Compound  Symmetry  Functional  Remark  Alloy formation enthalpy from the Immm parent compounds Zn2Ga3Al3 and Zn2Ga3In3 [meV atom⁻¹]
monoclinic ordered ZnGa1.5Al0.5In  C2/m  r2SCAN  doubtful: the cell and its end members may not have kept one structure  40.73